{"formula": "monoclinic HfO2", "sg": "P21/c, no. 14", "case": "S incorporated on the O sublattice complexed with Sn incorporated on the Hf sublattice (S_O–Sn_Hf), charge -1, spin 1/2, on the O site with 3 Hf at a mean 2.08 Å, about C1 symmetry, nucleus: Hf with 7 O at 2.06 to 2.20 Å, 3.88 Å from the atom with the most spin", "xc": "r2SCAN on HSE06 geometries", "remark": "this charge is never the stable one; the isotropic part lacks core polarization", "isotropic ¹⁷⁷Hf hyperfine coupling a [MHz]": 10.9, "axial ¹⁷⁷Hf hyperfine coupling b (A∥ = a + 2b) [MHz]": 0.93}